formula & symmetry & method & remark & total magnetic moment per atom [μB/atom] & experimental value \\
\hline
Hf2Nb5Te2 & I4/mmm & r2SCAN+rVV10 & - & 0.0 & - \\
Cu3MgS8 & R-3 & r2SCAN meta-GGA & - & 0.0 & - \\
triclinic Be₂AlVO₆ & P-1 & r2SCAN meta-GGA & - & 0.0 & - \\
hexagonal Mn₂W₃O₈ & P6₃mc & r2SCAN+U & - & 0.0 & - \\
rhombohedral Li₂HfTiIr₂GeSi & R3m & r2SCAN meta-GGA & - & 0.0 & - \\
brannerite-type MgV₂O₆ & C2/m & r2SCAN meta-GGA & - & 0.0 & - \\
hexagonal NaMoO₂ & P6₃mc & r2SCAN+U & - & 0.0 & - \\
monoclinic CsGaTe₂ & C2/m & r2SCAN+rVV10 & - & 0.0 & - \\
trigonal NiGa₂S₄ & P-3m1 & r2SCAN+rVV10 & - & 0.0 & - \\
NdN & R3m & optB86b-vdW & 4f moments left out & 0.0 & NdN (NaCl type, Fm-3m): saturation moment per atom 1.55 μB (0 K) \\
tetragonal Cu₅HgSn₂Te₄Se₄ & P-42m & r2SCAN meta-GGA & - & 0.0 & - \\
monoclinic SrYMgFeO₆ & Pc & r2SCAN+U & - & 0.0 & - \\
trigonal InSiAsO₆ & P-31c & HSE06 hybrid DFT & - & 0.0 & - \\
tetragonal CaZr₂RuIn₂ & P4/mmm & r2SCAN meta-GGA & - & 0.0 & - \\
rhombohedral BaCa₂WO₆ & R3 & r2SCAN+U & - & 0.0 & - \\
Sr2NbO4 & I4/mmm & r2SCAN+rVV10 & - & 0.0 & - \\